Within PBEsol, As$_2$BaSb$_2$Sr (Pm, monoclinic) is found to have an energy of formation of -0.78 eV/atom.

Within LDA, YDS (Fd$\bar{3}$m, cubic) is found to have an energy of formation of -3.59 eV/atom.

Fe$_2$GeTa (Fm$\bar{3}$m, cubic) was studied in SevenNet-0 (machine-learned potential), where its energy of formation equals -0.31 eV/atom.

AuNiRh$_4$ (P4/mmm, tetragonal) was studied in r2SCAN-L, where its energy of formation equals 0.10 eV/atom.

Al$_8$Sr$_3$Y (P3m1, trigonal) was studied in r2SCAN, where its energy of formation equals -0.32 eV/atom.

Within LDA, CRb (Immm, orthorhombic) (remark: doubtful: it includes the strain energy of another functional's geometry) is found to have an energy of formation of 0.38 eV/atom.

Within PBEsol, Al$_2$Co$_9$Ga (Immm, orthorhombic) is found to have an energy of formation of -0.18 eV/atom.

Within MACE-MPA-0 (machine-learned potential), Hf4N3O (Cmmm) is found to have an energy of formation of -1.96 eV/atom.

Mg$_2$O$_3$Zn (Cmc2$_1$, orthorhombic) was studied in r2SCAN+D4 (remark: doubtful: it includes the strain energy of another functional's geometry), where its energy of formation equals -2.55 eV/atom.

Within HSE06, Y2Cu2Te3S (Cm) is found to have an energy of formation of -1.20 eV/atom.

Within LDA, Al$_2$B$_3$Ga$_2$P$_7$ (Imm2, orthorhombic) (remark: doubtful: it includes the strain energy of another functional's geometry) is found to have an energy of formation of -0.31 eV/atom.

AlAsSeZn (R3m, rhombohedral) was studied in r2SCAN-L, where its energy of formation equals -0.70 eV/atom.

Within PBEsol, FeMnNi$_5$Pt (P4/mmm, tetragonal) is found to have an energy of formation of -0.10 eV/atom.

Within r2SCAN, Al$_3$GaN$_6$Sc$_2$ (P3m1, trigonal) is found to have an energy of formation of -1.44 eV/atom.

Hf2TiS2Se4 (C2/m) was studied in HSE06+D3(BJ) (remark: doubtful: it includes the strain energy of another functional's geometry), where its energy of formation equals -1.54 eV/atom.

Within r2SCAN+D3(BJ), BSF (P3m1) is found to have an energy of formation of -1.62 eV/atom.

Rb2CaCdAs2 (P-4m2) was studied in r2SCAN, where its energy of formation equals -0.84 eV/atom.

Within PET-MAD-S 1.6+D3(BJ) (machine-learned potential), ILi$_4$N (P4/nmm, tetragonal) is found to have an energy of formation of -0.58 eV/atom.

Within r2SCAN, Ba$_2$NRuZn (P4/mmm, tetragonal) is found to have an energy of formation of -0.33 eV/atom.

CuGaHg$_2$Te$_4$ (I$\bar{4}$2m, tetragonal) was studied in HSE06, where its energy of formation equals -0.34 eV/atom.

Within HSE06, In3Ga3Sb5As (P3m1) (remark: doubtful: it includes the strain energy of another functional's geometry) is found to have an energy of formation of -0.24 eV/atom.

Al$_2$Cu$_2$NbPd$_2$Ti (P$\bar{4}$m2, tetragonal) was studied in WC (remark: doubtful: it includes the strain energy of another functional's geometry), where its energy of formation equals -0.45 eV/atom.

Within AM05, Mo$_2$P$_4$TaW (Pmm2, orthorhombic) (remark: doubtful: it includes the strain energy of another functional's geometry) is found to have an energy of formation of -0.74 eV/atom.

Cd$_2$MgS$_2$Se (Imm2, orthorhombic) was studied in LDA, where its energy of formation equals -0.89 eV/atom.

Within BEEF-vdW, LuCuGe (P63mc) is found to have an energy of formation of -0.60 eV/atom.

Within MS-B86bl, Ag$_2$BiGaS$_4$ (I$\bar{4}$, tetragonal) is found to have an energy of formation of -0.22 eV/atom.

Within r2SCAN, Mo$_4$N$_6$VZr (R3, rhombohedral) is found to have an energy of formation of -0.70 eV/atom.

Within PBEsol, MgS$_4$TeZn$_4$ (R3m, rhombohedral) is found to have an energy of formation of -0.81 eV/atom.

hafnium disilicide (P6$_2$22, hexagonal) was studied in PBEsol, where its energy of formation equals -0.60 eV/atom.

Rb2K2CdP2 (R-3m) was studied in PET-OMat-S (machine-learned potential), where its energy of formation equals -0.34 eV/atom.

Al$_5$AsNP$_3$ (R3m, rhombohedral) was studied in r2SCAN, where its energy of formation equals -0.66 eV/atom.

Within r2SCAN, As$_2$B$_3$InSb$_2$ (R3m, rhombohedral) is found to have an energy of formation of 0.23 eV/atom.